DFT results

Al2Au2CuSc2Zn (space group P-4m2, No. 115) by PET-MAD-S 1.6 (machine-learned potential) => volume 16.6 Å³/atom
BrH4ILiNaO2 (space group Pm, No. 6) by DFT (PBEsol) => mean electronic relative permittivity 2.993, long-wavelength refractive index (mean over directions) 1.730
CdS4W (space group I41/a, No. 88) by DFT (LDA) (remark: doubtful: it relaxed to a cell whose proportions differ from the given one's by over 8%) => formation energy -0.42 eV/atom
Pd3Se4V (space group P-43m, No. 215), using the VNi3Se4 cell parameters by DFT (PBEsol) (remark: without LO-TO splitting) => highest zone-center phonon 285 cm-1
CoLaP (space group I41md, No. 109), under biaxial strain of -1.6% in the (001) plane by DFT (PBEsol) => lowest optical phonon at the zone centre (negative if imaginary) 87.23 cm⁻¹
BaBiO2I (space group I4mm), +6.75% shear strain between [100] and [001] by DFT (r2SCAN) (remark: without LO-TO splitting) => highest zone-center phonon 405 cm-1
AuCu2 (space group Immm, No. 71) by DFT (PBEsol) (remark: without LO-TO splitting) => highest zone-center phonon 204 cm-1
BaNi2Pt3 (space group P6/mmm, No. 191) by DFT (r2SCAN) => volume 17.4 Å³/atom
Al3RuSn2Y3 (space group P-62m, No. 189) by HISS => density of states within about 0.2 eV of the Fermi level 0.173 states/eV per atom
O6Sr2TaTl (space group C2/m, No. 12) by TASK => calculated band gap 2.90 eV
Ni2Si2Sr (space group I4/mmm, No. 139), -3.6% equibiaxial strain in (001), other strain components zero by DFT (PBEsol) (remark: without LO-TO splitting) => highest zone-center phonon 386 cm-1
KScTe2 (space group R-3m, No. 166) by DFT (PBEsol) => formation energy -1.25 eV/atom
Lu3H3I2ClBr3 (space group Cm) by r²SCAN+D3(BJ) => density 6.527 g/cm³, mean distance to the nearest neighbour 2.528 Å, lattice constant a 6.506 Å, lattice constant b 11.27 Å, lattice constant c 7.642 Å, β of the conventional cell 106.2 °
MgNbNi2 (space group P4/mmm, No. 123), using the NbNi2In cell parameters by OFR2 => density of states within about 0.2 eV of the Fermi level 0.619 states/eV per atom, mean Fermi velocity 3.569 10⁵ m/s
AlBGa2Sb4 (space group P3m1, No. 156) by DFT (LDA) => elastic constant C33 150.8 GPa, elastic constant C44 30.89 GPa, Poisson's ratio (Hill average) 0.252, Vickers hardness (empirical estimate) 5.639 GPa, longitudinal speed of sound in a polycrystal 4.542 km/s, transverse speed of sound in a polycrystal 2.616 km/s
WMoRu4Rh2 (space group Amm2), on the lattice of WMoRu4Ag2 by DFT (r2SCAN) => electron-phonon coupling constant λ 0.460, electrons' mean free path at 300 K 6.479 nm
AlAs2Ga3P2 (space group P3m1, No. 156), +1.6% uniaxial strain parallel to [1-100] by optB88-vdW => calculated band gap 0.75 eV
AgIn2LiS4 (space group I-4, No. 82) by r²SCAN+D3(BJ)-ATM => formation energy -0.91 eV/atom
CsLiSe (space group P4/nmm, No. 129) by rev-vdW-DF2 => elastic Debye temperature 190.7 K
Al6CuRh (space group Cmmm, No. 65) by DFT (PBEsol) => bulk modulus 108 GPa
SSn (space group P63mc, No. 186), using the SnSe cell parameters by vdW-DF3-opt2 => calculated band gap 0.40 eV [experimental value: unstrained SSn (herzenbergite, Pnma): band gap 1.1 eV (indirect)]
AlIn2N3 (space group Imm2, No. 44) by DFT (r2SCAN) (remark: without LO-TO splitting) => highest zone-center phonon 686 cm-1
BaCu2 (space group P6/mmm, No. 191) by DFT (PBEsol) => elastic constant C13 32.01 GPa, elastic constant C33 58.82 GPa, elastic constant C44 22.81 GPa, Poisson's ratio (Hill average) 0.303, longitudinal speed of sound in a polycrystal 3.428 km/s, transverse speed of sound in a polycrystal 1.822 km/s
ε-Ti2N (space group P42/mnm) by DFT (PBEsol) => resistivity times mean free path, ρλ (along c) 7.423 10⁻¹⁶ Ω m²
As4MoTaW2 (space group Pmm2, No. 25), using the TaW2MoP4 cell parameters by vdW-DF2 => density of states within about 0.2 eV of the Fermi level 0.536 states/eV per atom
BaAg2Si2 (space group I4/mmm), on the lattice of BaAg2Ge2 by hybrid DFT (HSE06) => calculated band gap 0.00 eV
CMoSe2Ta (space group P3m1, No. 156) by HSE06+D3(BJ) => lowest optical phonon at the zone centre (negative if imaginary) 117.1 cm⁻¹
Al3As6Ga2In (space group P3m1, No. 156) by PBEsol+D3(BJ) => volume 23.0 Å³/atom
GeSi2 (space group P-3m1, No. 164), at a pressure of 1 GPa by LDA+SOC => calculated smallest direct gap 1.079 eV
AuGa5Te8 (space group P-42m) by DFT (PBEsol) => bulk modulus 35 GPa
Al6As5Sb (space group P3m1, No. 156), +3% equibiaxial strain in (0001), other strain components zero by PBE0-1/3 => calculated band gap 2.48 eV
BeMg3Te4 (space group Cm, No. 8), -1.5% uniaxial strain parallel to [010] by DFT (PBEsol) => static dielectric constant 8.5